Computed values

At the DFT-HSE06 level, a (10-11) slab of rhombohedral Al6CuLa2Si4 (space group R-3m, #166) (7.2 Å thick film) shows a computed band gap of 0.00 eV.
At the HSEsol level, a (010) slab of monoclinic Al2In3P3Sb2 (space group Cm, #8) (6.3 Å thick film) shows a computed band gap of 0.95 eV.